First-principles data

Experiment gives Pd (Fm-3m) a C44 of 72 GPa (single crystal), a plasma energy of 5.67 eV (from infrared Drude fit, optical), a Poisson's ratio of 0.393 (polycrystal, static optical interferometry), a longitudinal speed of sound of 4.54 km/s (fcc, 293 K) and a transverse speed of sound of 1900 m/s, or 1.9 km/s (fcc). palladium was studied in GGA-PBEsol, where its elastic modulus C$_{44}$ equals 75.88 GPa, its ħω_p (directional average) equals 7.461 eV, its bulk resistivity × MFP, directional mean equals 4.083 10⁻¹⁶ Ω m², its Poisson's ratio (Voigt–Reuss–Hill average) equals 0.380, its speed of sound (longitudinal, polycrystalline) equals 4.758 km/s and its S-wave velocity of the polycrystalline material equals 2.094 km/s.